Simulation summary

At the r2SCAN+U level, CaCoSi4O10 in Ccce shows an average QTAIM charge of Ca of 1.66 e, an average QTAIM charge of Co of 1.42 e, an average QTAIM charge of Si of 3.35 e and an average QTAIM charge of O of -1.65 e.

At the r2SCAN+U+rVV10 level, MnGe5Cl12 in C2/m shows an average QTAIM charge of Mn of 1.45 e, an average QTAIM charge of Ge of 1.17 e and an average QTAIM charge of Cl of -0.61 e.

According to r2SCAN meta-GGA, CaZrNbIr2 in I-4m2 has an average QTAIM charge of Ca of 1.41 e, an average QTAIM charge of Zr of 1.53 e, an average QTAIM charge of Nb of 1.08 e and an average QTAIM charge of Ir of -2.01 e.

At the r2SCAN meta-GGA level, Ba3Ga2Si2 in Immm shows an average QTAIM charge of Ba of 1.17 e, an average QTAIM charge of Ga of -0.46 e and an average QTAIM charge of Si of -1.29 e.

According to r2SCAN meta-GGA, TiVB3 in Cmcm has an average QTAIM charge of Ti of 1.54 e, an average QTAIM charge of V of 1.09 e and an average QTAIM charge of B of -0.88 e.

At the r2SCAN meta-GGA level, BiSc(PO4)2 in P-3m1 shows an average QTAIM charge of Bi of 2.14 e, an average QTAIM charge of Sc of 2.22 e, an average QTAIM charge of P of 3.89 e and an average QTAIM charge of O of -1.52 e.

At the r2SCAN meta-GGA level, La3FeIn3Ge2 in P-62m shows an average QTAIM charge of La of 1.37 e, an average QTAIM charge of Fe of -0.43 e, an average QTAIM charge of In of -0.30 e and an average QTAIM charge of Ge of -1.38 e.

At the r2SCAN meta-GGA level, VFe2Zn in Fm-3m shows an average QTAIM charge of V of 0.80 e, an average QTAIM charge of Fe of -0.28 e and an average QTAIM charge of Zn of -0.25 e.

At the r2SCAN meta-GGA level, Ba2GaSn4 in P21/m shows an average QTAIM charge of Ba of 1.26 e, an average QTAIM charge of Ga of -0.22 e and an average QTAIM charge of Sn of -0.58 e.

According to r2SCAN+U, Ba2CaCuV2F14 in C2/c has an average QTAIM charge of Ba of 1.77 e, an average QTAIM charge of Ca of 1.70 e, an average QTAIM charge of Cu of 1.39 e, an average QTAIM charge of V of 2.11 e and an average QTAIM charge of F of -0.78 e.

According to r2SCAN meta-GGA, AuSn in P21/m has an average QTAIM charge of Au of -0.72 e and an average QTAIM charge of Sn of 0.72 e.

At the r2SCAN meta-GGA level, La8IrAu2C in P-1 shows an average QTAIM charge of La of 0.99 e, an average QTAIM charge of Ir of -2.34 e, an average QTAIM charge of Au of -1.80 e and an average QTAIM charge of C of -1.97 e.

According to r2SCAN meta-GGA, Ca2Cu4AgGe3 in P-4m2 has an average QTAIM charge of Ca of 1.42 e, an average QTAIM charge of Cu of -0.24 e, an average QTAIM charge of Ag of -0.31 e and an average QTAIM charge of Ge of -0.52 e.

At the r2SCAN+rVV10 level, Sr3BiAs in Pmmn shows an average QTAIM charge of Sr of 1.37 e, an average QTAIM charge of Bi of -2.03 e and an average QTAIM charge of As of -2.07 e.

At the r2SCAN meta-GGA level, Ba2AgAu in Amm2 shows an average QTAIM charge of Ba of 1.15 e, an average QTAIM charge of Ag of -0.99 e and an average QTAIM charge of Au of -1.32 e.

According to r2SCAN meta-GGA, LaY2Pd2 in P4/mbm has an average QTAIM charge of La of 0.65 e, an average QTAIM charge of Y of 1.52 e and an average QTAIM charge of Pd of -1.84 e.